We ran r2SCAN on monoclinic Cs2I6KTl3 (Cm) and found that its average distance between K and its 6 nearest neighbours is 3.640 angstrom and its average distance between Cs and its 6 nearest neighbours is 3.819 angstrom.
We ran r2SCAN on monoclinic Cs2F5K2Rb (C2/m) and found that its average distance between K and its 6 nearest neighbours is 2.737 angstrom and its average distance between Cs and its 6 nearest neighbours is 2.946 angstrom.
We ran r2SCAN on monoclinic FrH3KRb (C2/m) and found that its average distance between K and its 6 nearest neighbours is 2.933 angstrom and its average distance between Rb and its 6 nearest neighbours is 2.991 angstrom.